Computed values

The etch step (*O)2Si(OH)2 + HF(g) + H2O(g) → (*O)SiF(OH)2 + *OH + H2O(g) (HF breaking the Si-O back bond, with H2O as the proton's relay) on hydroxylated α-quartz SiO<sub>2</sub>(0001) surface with a geminal silanol density of 9.7 OH/nm² (1.44 nm² slab cell) was studied in r2SCAN+rVV10 (remark: not checked against measurements; a better way to the gas may need less), where its desorption energy of the gaseous reaction product equals 0.68 eV.